r2SCAN ΔSCF on r2SCAN+rVV10 geometries run on hydroxylated wurtzite ZnO(0001) surface with 5.6 OH per nm² in bridge sites, surface O atom (bonded to H and Zn, and to Hf of the adsorbate; donating an H bond to O; 0.5 Å above the adsorbate-free surface's top heavy atom) beside the adsorbed product of the step O-H* + Hf(NMe2)4 → O-Hf(NMe2)3* + HNMe2, coverage 0.92 per nm² (remark: its lab check passed, but had no case like this; the slab has an unscreened polarization field; the product may have lower forms) finished: final-state (screening) contribution to the O 1s binding energy shift from the substrate line = 0.95 eV